{"compound": "AlMo2", "space_group": "P-3m1", "method": "DFT (r2SCAN)", "bulk resistivity at room temperature [uOhm cm]": 13.8}
{"compound": "LaPt2ScZn", "space_group": "I-4m2", "method": "DFT (PBEsol)", "bulk resistivity at room temperature [uOhm cm]": 52.8}
{"compound": "WNb2C3", "space_group": "Amm2", "system": "on the lattice of WMo2C3", "method": "DFT (PBEsol)", "bulk resistivity at room temperature [uOhm cm]": 28.5}
{"compound": "CuNiY2", "space_group": "Amm2", "system": "with the lattice vectors of La2NiCu", "method": "DFT (PBEsol)", "bulk resistivity at room temperature [uOhm cm]": 32.1}
{"compound": "GaIrZn", "space_group": "P-62m", "method": "DFT (PBEsol)", "bulk resistivity at room temperature [uOhm cm]": 22.0}
{"compound": "C2SiTi2V", "space_group": "P-6m2", "method": "DFT (PBEsol)", "bulk resistivity at room temperature [uOhm cm]": 38.3}
{"compound": "Au3Cu", "space_group": "P63/mmc", "method": "DFT (PBEsol)", "bulk resistivity at room temperature [uOhm cm]": 3.8, "experimental value": "Au3Cu (disordered fcc (A1), Fm-3m): resistivity = 2.3 μΩ cm (298 K, phonon part only, residual resistivity subtracted)"}
{"compound": "CNTi2", "space_group": "Pmma", "method": "DFT (r2SCAN)", "bulk resistivity at room temperature [uOhm cm]": 42.4}